We ran DD-PBE0 on HSE06 geometries on Zn at a substitutional site in diamond cubic silicon in No. 227 (charge 0, spin 1, about C3v symmetry, nucleus: Si with 4 Si at 2.36 to 2.37 Å, 5.94 Å from the atom with the most spin, mean of 6 alike) (remark: the ground state is unsure; sensitive to the k-mesh) and found that its spin-up minus spin-down electron count in the atom's Voronoi cell is 0.032 electrons.
We ran r2SCAN on HSE06 geometries on an O vacancy defect paired with Mg incorporated on the Hf sublattice in monoclinic hafnium oxide (charge +1, spin 1/2, on the O site with 3 Hf at a mean 2.08 Å, about C1 symmetry, nucleus: Hf with 7 O at 2.02 to 2.24 Å, 2.18 Å from the atom with the most spin) (remark: this charge is never the stable one) and found that its spin-up minus spin-down electron count in the atom's Voronoi cell is -0.011 electrons.
When a Hf vacancy defect in hafnon (hafnium silicate) (charge +2, spin 1, about C2 symmetry, nucleus: Si with 4 O at 1.57 to 1.72 Å, 3.37 Å from the atom with the most spin, mean of 2 alike) is calculated with PBEsol on HSE06 geometries (remark: the state is in doubt), the spin-up minus spin-down electron count in the atom's Voronoi cell is -0.001 electrons.
We ran PBEsol on HSE06 geometries on an O vacancy defect paired with C incorporated on the Si sublattice in α-quartz silica in No. 154 (charge -1, spin 1/2, about C1 symmetry, nucleus: Si with 3 O at 1.61 to 1.65 Å and 1 C at 1.87 Å, 1.87 Å from the atom with the most spin) and found that its spin-up minus spin-down electron count in the atom's Voronoi cell is 0.057 electrons.